Simulation summary

* tetragonal KIn₄ (#139): r²SCAN lowest ω_opt(Γ) (< 0 if imaginary) 37.60 cm^-1, basal-plane ρe-ph at 300 K 15.25 micro-ohm cm, 300 K lattice-scattering resistivity along c 57.19 micro-ohm cm, electron-phonon coupling strength λ 0.375, electron mean free path at 300 K 12.18 nm
* CsCaCO3F (P-6m2): r²SCAN+D4 lowest ω_opt(Γ) (< 0 if imaginary) -96.72 cm^-1, average electronic part of the relative permittivity 2.538, long-wavelength refractive index n∞ averaged over polarisation directions 1.593, optical anisotropy Δn (ne − no) -0.107
* HfPt4Se9Te (P3m1), +1.6% biaxial strain in the (0001) plane: rVV10 lowest ω_opt(Γ) (< 0 if imaginary) 17.57 cm^-1
* tetragonal TaVWRu (#99), -4.5% axial strain along [110] at fixed cross-section: r²SCAN lowest ω_opt(Γ) (< 0 if imaginary) 121.1 cm^-1
* rhombohedral CsKH₂ (#160): optB88-vdW lowest ω_opt(Γ) (< 0 if imaginary) 58.61 cm^-1
* tetragonal manganese aluminum (#123), at a pressure of 10 GPa: r²SCAN (remark: doubtful) lowest ω_opt(Γ) (< 0 if imaginary) 347.1 cm^-1
* tetragonal HfRhAu₂ (#123): GGA-PBEsol lowest ω_opt(Γ) (< 0 if imaginary) 81.31 cm^-1
* hexagonal SrAg₂Al₃ (#191): HISS lowest ω_opt(Γ) (< 0 if imaginary) 98.27 cm^-1